DFT results

* Pnma Cr3C2(101) on P42/mnm GeO2(110): r²SCAN+rVV10 with HSE06 band edges (remark: this method failed a lab check: a barrier's change between two metals on one substrate) Schottky barrier to the conduction band 0.102 eV, Schottky barrier to the valence band 3.65 eV
* Fd-3m Si(111) on P63/mmc Al5C3N(0001): r²SCAN+rVV10 with HSE06 band edges valence band step from the substrate to the film 0.808 eV, conduction band step from the substrate to the film -0.377 eV